Simulation summary

rev-vdW-DF2 run on SiH4 adsorbed on Si-terminated IrSi(011) (axes b < a < c) precovered with 7.6 Si per nm², 1.57 nm² cell (remark: this method missed its lab check on clean surfaces) finished: adsorption energy E_ads (negative = bound) = -0.31 eV
rev-vdW-DF2 run on H2 adsorbed on Rh(111) already carrying 7.9 NH adsorbates per square nanometre, cell cross-section 1.01 nm^2 (remark: this method missed its lab check on clean surfaces) finished: adsorption energy E_ads (negative = bound) = -0.11 eV
rev-vdW-DF2//r2SCAN+rVV10 run on HNMe2 adsorbed on bare GaSb(110), coverage 0.63 per nm², intact (remark: the same calculation in r2SCAN+rVV10 missed its lab check) finished: adsorption energy (negative if bound) = -1.18 eV
optB88-vdW//rev-vdW-DF2 run on Si3H8 adsorbed on Co/Si-terminated CoSi(100) precovered with 4.3 PF3 per nm², 1.17 nm² cell (remark: the same calculation in rev-vdW-DF2 missed its lab check on clean surfaces) finished: adsorption energy E_ads (negative = bound) = -1.25 eV
HSE06-D3//r2SCAN+rVV10 run on HCOOH on GaN(0001) with 75% of top Ga sites capped by OH and 25% by H2O, molecular adsorption, coverage 0.95 nm⁻² (remark: not checked against measurements; the slab has an unscreened polarization field; the surface is metastable, as it has a lower form) finished: adsorption energy (negative if bound) = -0.80 eV
HSE06-D3//r2SCAN+rVV10 run on Si2Cl6 on the Ge(100)-(2×1):H surface, one H on every dimer atom, molecular adsorption, coverage 0.78 nm⁻² (remark: not checked against measurements) finished: adsorption energy (negative if bound) = -0.75 eV
r2SCAN+rVV10//rev-vdW-DF2 run on atomic F adsorbed on Al/Cu-terminated θ-CuAl2(101) (remark: the same calculation in rev-vdW-DF2 missed its lab check) finished: adsorption energy E_ads (negative = bound) = -5.37 eV, formation energy w.r.t. HF(g) + H2(g) = -1.70 eV
r2SCAN+rVV10//rev-vdW-DF2 run on AlCl3 on Al/Rh-terminated RhAl(110) with 11.9 preadsorbed F atoms/nm², cell cross-section 1.01 nm^2 (remark: the same calculation in rev-vdW-DF2 missed its lab check on clean surfaces; the surface itself rearranges; the layer rearranges into a lower form than its reference; an adsorbed state may be short-lived; it may split as it lands; may include a further rebuilding of the surface) finished: adsorption energy E_ads (negative = bound) = -2.02 eV
r2SCAN+rVV10//rev-vdW-DF2 run on CH2CHCCH on the (100) surface of iridium (remark: the same calculation in rev-vdW-DF2 missed its lab check) finished: adsorption energy E_ads (negative = bound) = -5.01 eV, formation energy w.r.t. CH4(g) + H2(g) = 2.62 eV
r2SCAN+rVV10 run on EtSH adsorbed on β-Si3N4(0001) with 6.0 Cl and 6.0 NH per nm², molecular adsorption, coverage 0.67 nm⁻² (remark: not checked against measurements) finished: adsorption energy (negative if bound) = -0.28 eV
RPBE//rev-vdW-DF2 run on H2O adsorbed on a PtSi(011) slab (axes b < a < c), Si-terminated and precovered with 15.8 Si per nm², cell cross-section 1.58 nm^2 (remark: the same calculation in rev-vdW-DF2 missed its lab check on clean surfaces; the surface itself rearranges; the search may have missed a lower arrangement of the layer) finished: adsorption energy E_ads (negative = bound) = 0.12 eV, change in adsorption energy relative to the clean surface (positive = weaker binding) = 0.28 eV
optB88-vdW//rev-vdW-DF2 run on H2 on Al/Ni-terminated NiAl(110) with 14.9 preadsorbed H atoms/nm², cell cross-section 0.94 nm^2 (remark: the same calculation in rev-vdW-DF2 missed its lab check on clean surfaces) finished: adsorption energy E_ads (negative = bound) = -0.10 eV, change in adsorption energy relative to the clean surface (positive = weaker binding) = -0.04 eV
rev-vdW-DF2//r2SCAN+rVV10 run on O2 adsorbed on bare amorphous Al2O3, coverage 0.90 per nm², intact (remark: not checked against measurements; one small patch, and a learned potential made the glass) finished: adsorption energy (negative if bound) = -0.22 eV
optB88-vdW//rev-vdW-DF2 run on HCHO on Mo(110) with preadsorbed ethylbenzene (1.7 molecules/nm²), 1.75 nm² cell, PhEt: ethylbenzene (remark: the same calculation in rev-vdW-DF2 missed its lab check on clean surfaces; the search may have missed a lower arrangement of the layer) finished: adsorption energy E_ads (negative = bound) = -2.33 eV
r2SCAN+rVV10 run on SiMe4 adsorbed on hydroxylated bixbyite In2O3(111), with 3.4 bridging OH per nm², coverage 0.56 per nm², intact (remark: not checked against measurements) finished: adsorption energy (negative if bound) = -0.60 eV
optB88-vdW//rev-vdW-DF2 run on RhF6 adsorbed on Si-terminated MnP-type RhSi(011) (axes b < a < c) precovered with 3.8 N(CH3)2 per nm², cell cross-section 1.58 nm^2 (remark: the same calculation in rev-vdW-DF2 missed its lab check on clean surfaces; the layer rearranges into a higher form than its reference, and a lower one may exist) finished: adsorption energy E_ads (negative = bound) = -7.23 eV